CoFeAlO₄ [#76] | r2SCAN+U shifted to the HSE06 gap | direct absorption onset at α = 1 μm⁻¹: 2.97 eV | calculated blueshift of the absorption onset from the bandgap: 0.09 eV | direct absorption onset at α = 10 μm⁻¹: 3.35 eV | direct optical absorption coefficient α at λ = 589 nm: 0.00 per μm | ideal solar cell efficiency for a 0.5 μm thick absorber with direct absorption only: 4.8 %
Ca2Pt2As [Immm] | r2SCAN | spectral extent of optical hyperbolicity: 0.92 eV | mean imaginary part of the interband dielectric function from 800 to 2500 nm: 9.6
Ba₄ZnTiTa₂O₁₂ [#123] | r2SCAN | ΔE(VB1–VB2): 0.07 eV
murdochite-type Ni6MnO8 [Fm-3m] | r2SCAN+U | ∂E_g/∂p: -6.3 meV/GPa | calculated V(dE_g/dV): 1.17 eV | calculated dE_g^dir/d ln V: 1.86 eV | volume scaling exponent of the magnetic moment: 0.16 | K: 185 GPa